InTaW8Se6S12 (space group P63/mmc) was studied in r2SCAN+rVV10, where its bulk elastic modulus equals 37 GPa.
ScAl2 (space group P6/mmm) was studied in r²SCAN, where its bulk elastic modulus equals 90 GPa.